First-principles data

a Ti4CO5(100) slab (space group #12) (18.3 Å thick film) was studied in DFT (LDA), where its N(E) within ~0.2 eV of E_F equals 0.337 states/eV per atom. a Ba2YOsO6(110) slab (space group #225) (11.8 Å thick film) was studied in DFT-r2SCAN (remark: not the ground state), where its total magnetic moment per atom equals 0.28 Bohr magnetons per atom.